Calculated properties

r2SCAN+U shifted to the HSE06 gap predicts that CsUNb2O8 (P-3m1) has a static index of refraction (electronic only) of 1.78, a high-frequency dielectric constant of 3.17, a n(589 nm) of 1.82, a Δn (long-wavelength limit) of 0.066, a Δn at 589 nm of 0.068 and an Abbe value of 31.

r2SCAN shifted to the HSE06 gap+SOC gives HfI4 (C2/c) a static index of refraction (electronic only) of 2.30, a high-frequency dielectric constant of 5.28, a n(589 nm) of 2.50, a Δn (long-wavelength limit) of 0.060, a Δn at 589 nm of 0.084 and a direct absorption edge (α = 1 μm⁻¹) of 2.78 eV.

Experiment gives Ar (solid, Fm-3m) a refractive index of 1.29 (20 K) and an electronic permittivity of 1.67. r2SCAN+rVV10 shifted to the HSE06 gap gives hcp Ar (P63/mmc) a static index of refraction (electronic only) of 1.36, a high-frequency dielectric constant of 1.86, a n(589 nm) of 1.37, a Δn (long-wavelength limit) of 0.000, a Δn at 589 nm of 0.000 and an Abbe value of 100.

r2SCAN+rVV10 shifted to the HSE06 gap predicts that BaSr2Sb2 (P-3m1) has a static index of refraction (electronic only) of 2.66, a high-frequency dielectric constant of 7.10, a n(589 nm) of 3.40, a Δn (long-wavelength limit) of 0.035, a Δn at 589 nm of 0.082 and a direct absorption edge (α = 1 μm⁻¹) of 2.13 eV.